Computed values

compound  space group  case  method  result  observed
Sr3Al2Ge2  Immm, No. 71  -  r²SCAN, from the Fermi surface  mean plasma energy ħω_p 2.32 eV  -
Nb2MoSnH2  P42/mmc  -  r²SCAN  ΔH_f -0.12 eV/atom  -
TlPb2BiTe4  C2/m  -  r²SCAN+rVV10  computed E_g^dir 0.42 eV  -
perovskite mercury titanate  R-3c, No. 167  -  HSE06  computed E_g^dir 2.82 eV  -
BaIn2Se  P4/mmm  -  r²SCAN+rVV10  net magnetization 0.00 μB per atom  -
Si3P2  C2/m, No. 12  -  r²SCAN  electron effective mass 0.31 m₀  -
Hf3RhN  Cmcm  -  r²SCAN, from the Fermi surface  mean plasma energy ħω_p 3.04 eV  -
KTe3  Cmcm, No. 63  -  r²SCAN+rVV10  width of the spectral range with hyperbolic behavior 3.69 eV; CIELAB chroma 0.00; color coordinate L* 86; red–green coordinate a* 0.00; b* (yellowness/blueness) 0.00; minimum plasma energy over polarizations 0.14 eV  -
CaZn  Pm-3m, No. 221  -  PBE  volume per atom 25.0 Å^3/atom  -
CsInTe2  C2/c, No. 15  -  HSE06  computed E_g^dir 2.31 eV; computed band gap with SOC 2.03 eV  CsInTe2 (I4/mcm): band gap 2.16 eV
ordered Rb0.5K0.5Br3  P2/m, No. 10  gap: HSE06, wavelength: 589, thickness: 500  r²SCAN with spin-orbit coupling, by independent particles and with the shift to HSE06's gap  polarization-dependent absorption edge shift including spin-orbit effects 0.56 eV; absorption coefficient at 589 nm with SOC 0.00 per μm; upper limit of solar power conversion efficiency (PCE) for a 500 nm film with SOC included 1.7 %; electronic part of the relative permittivity at the IPA level with spin-orbit effects 3.90; constringence including spin-orbit effects 8.7  -
KAlSi2O6  P21  -  PBEsol, harmonic  lowest Γ-point optical phonon frequency (PBEsol, negative if imaginary) 66 cm-1; PBEsol wavenumber of the highest mode at q = 0 with no LO-TO correction 1120 cm-1; minimum phonon wavenumber over wave vectors that double the unit cell (DFT-PBEsol, negative when imaginary) 10 cm-1; most negative imaginary-mode wavenumber calculated with the PBEsol functional (0 if none) 0 cm-1; maximum phonon frequency (PBEsol) 1160 cm-1; average phonon wavenumber in GGA-PBEsol 474 cm-1  -
Hf2O  P-3m1, No. 164  -  r²SCAN  ΔH_f -1.89 eV/atom  -
AlTi4N5  R3m, No. 160  -  r²SCAN  net magnetization 0.00 μB per atom  -
LiIn(CO3)2  R-3, No. 148  -  HSE06  ΔH_f -1.66 eV/atom  -
Ba4Ti3O10  Fmm2, No. 42  -  HSE06  computed band-gap energy 3.84 eV  -